1. Ag2Cu2TiS4 (I-42m): HSE06 volume 20 Å³ per atom